Calculations on trigonal barium magnesium cadmium antimonide Ba3Mg4Cd2Sb6 (space group P-3m1) with GGA-PBE yield a net magnetization of 0.00 μ_B/atom.

With GGA-PBEsol, we obtain for rhombohedral LaFeO3 (lanthanum orthoferrite) (space group R-3c) a net magnetization of 0.57 μ_B/atom. When LaFeO3 (orthorhombic perovskite, Pnma) is measured, the saturation moment per atom is 0.0088 μB (single crystal, in a saturating field, weak ferromagnetic moment of canted antiferromagnet, bulk).

With GGA-PBEsol, we obtain for monoclinic thulia (remark: 4f moments left out) a net magnetization of 0.00 μ_B/atom.

With r2SCAN+rVV10, we obtain for K2TcCl6 (space group P21/c) a net magnetization of 0.00 μ_B/atom.

With r²SCAN, we obtain for monoclinic sodium niobium molybdenum selenide NaNbMo2Se3 (space group P2_1/m) a net magnetization of 0.04 μ_B/atom.

Calculations on tetragonal cesium sodium oxide Cs4Na2O (space group I4/mmm) with GGA-PBE yield a net magnetization of 0.00 μ_B/atom.

Calculations on K2NiF4-type Sr2HfO4 with HSE yield a net magnetization of 0.00 μ_B/atom.

With r²SCAN, we obtain for hexagonal zirconium iridium boride ZrIr3B2 (space group P6/mmm) a net magnetization of 0.00 μ_B/atom.